When Mn$_3$AsCl$_2$Br (Pm) is calculated with DFT (PBEsol), the average of the 4 shortest interatomic distances from the Mn site is 2.466 angstrom.
When Mn$_3$MgSeSTe$_2$ (Cm) is calculated with HSE06 hybrid DFT, the average of the 4 shortest interatomic distances from the Mn site is 2.664 angstrom.
We ran r²SCAN+rVV10 on VMnCl$_4$I$_2$ (C2/m) and found that its average of the 4 shortest interatomic distances from the Mn site is 2.432 angstrom.
When MnAgI$_4$ (C2) is calculated with DFT (PBEsol) (remark: not the ground state), the average of the 4 shortest interatomic distances from the Mn site is 2.571 angstrom.
We ran DFT (PBEsol) on Mn$_6$S$_3$SeTe$_2$ (Cm) (constrained to the Zn$_6$S$_3$SeTe$_2$ lattice) and found that its average of the 4 shortest interatomic distances from the Mn site is 2.479 angstrom.
We ran HSE06 hybrid DFT on CdMnMg$_2$SeTe$_3$ (Pm) (remark: not the ground state) and found that its average of the 4 shortest interatomic distances from the Mn site is 2.718 angstrom.